Calculated properties

With HSEsol, we obtain for a neutral Pt vacancy (10-fold site) in HfPtAl (P-62c) (36-atom cell) a DOS within ~0.4 eV of E_F of 0.321 states/eV per atom.

With DFT-r2SCAN, we obtain for ZnCrNiO4 (Imma) a DOS within ~0.4 eV of E_F of 0.350 states/eV per atom, a spin polarization near E_F of 99.80 % and a maximum local spin moment of 2.321 Bohr magnetons.

Calculations on neutral nickel on the gallium site (Ni_Ga) (next to 3 Ni and 3 Pd) in Ga2NiPd3La2 (#156) (32-atom cell) with DFT-PBEsol yield a DOS within ~0.4 eV of E_F of 0.574 states/eV per atom.

With DFT-PBEsol, we obtain for La5Ti2O12 (C2/m) a DOS within ~0.4 eV of E_F of 0.748 states/eV per atom.

With DFT (LDA), we obtain for D019 Ir3W (#194) a DOS within ~0.4 eV of E_F of 0.568 states/eV per atom.

Calculations on antimony on the silicon site (Sb_Si) in Zr5Si3 (#162) (1 in 18) with DFT-r2SCAN yield a DOS within ~0.4 eV of E_F of 0.492 states/eV per atom.

With DFT (LDA), we obtain for manganese on the titanium site (Mn_Ti) in B2 RuTi (25% Mn) a DOS within ~0.4 eV of E_F of 0.493 states/eV per atom, a spin polarization near E_F of 38.31 %, a net spin magnetic moment per cell of 3.242 Bohr magnetons and a maximum local spin moment of 2.895 Bohr magnetons.

Calculations on hafnium on the molybdenum site (Hf_Mo) in A15 IrMo3 (16.7% Hf) with BLYP yield a DOS within ~0.4 eV of E_F of 1.101 states/eV per atom.